Calculations on TaNbC2 (P-6) (lattice fixed to that of TaNbN2) with r2SCAN+rVV10+SOC yield a density of states within about 0.4 eV of the Fermi energy of 0.476 states/eV per atom.

Calculations on SnGePb14 (P-4m2) with TPSS (remark: doubtful) yield a density of states within about 0.4 eV of the Fermi energy of 0.358 states/eV per atom.

With GGA-PBE, we obtain for Nb4Pd3P8 (P-4m2) a density of states within about 0.4 eV of the Fermi energy of 0.421 states/eV per atom.

Calculations on CoCu (Imma) with WC yield a density of states within about 0.4 eV of the Fermi energy of 0.980 states/eV per atom, a spin polarisation of the electronic states near the Fermi level of -66.35 % and a maximum site-projected spin moment of 1.676 μB.